Calculated properties

TiPtGa (P63/mmc), substitutional hafnium on the titanium site, site fraction 1/12 by LDA (VWN) → average DOS within approximately ±0.4 eV of the Fermi level 0.677 states/eV per atom
ZrTaC (C2/m) by AM05 (remark: doubtful: it includes the strain energy of another functional's geometry) → ΔE_f -0.6 eV/atom
orthorhombic yttrium nickelate by r2SCAN+rVV10 → average DOS within approximately ±0.4 eV of the Fermi level 0.127 states/eV per atom, near-E_F spin polarization 98.79 %, highest spin moment of any atom 0.966 μ_B; vs experimental value: YNiO3 (phase not stated): ordered moment = 1.4 μB (for Ni, Ni2+ site, expanded octahedra, neutron diffraction)
Ti2NbGe6, (001) film, ~14 Å thick ({0001} of the parent hexagonal lattice), outermost Ti replaced by Hf by r2SCAN → work function φ 3.7 eV
RbKCaH4 (I4mm) by PBEsol → V/N 20 Å3/atom
In2Al2P3As (Cmm2), neutral antisite aluminum on the indium sublattice, 32-atom supercell, referenced to the pure elements by revTPSS (remark: doubtful: it includes the strain energy of another functional's geometry) → energy of formation -0.8 eV
V8Ni7Rh (Imm2) by PET-OMat-S (machine-learned potential) → V/N 12 Å3/atom
La4Cu4O4SSe3 (P4mm), neutral Se vacancy (site 2 of 2), 32-atom cell, from the pure elements by LDA (remark: doubtful: it includes the strain energy of another functional's geometry) → energy of formation 3.1 eV